Simulation summary

We ran B3LYP-D4/C-PCM with no outer waters on the aqueous [MoO(NH3)(OH)3(H2O)] complex (distorted octahedral, doublet) and found that its d(Mo–NH3) is 2.235 Å, its Mo–O_oxo distance is 1.693 Å, its shortest bond distance r(Mo–OH) is 1.957 Å, its max. molybdenum–hydroxide bond length r(Mo–OH) is 1.979 Å and its Mo–Ow bond distance is 2.486 Å.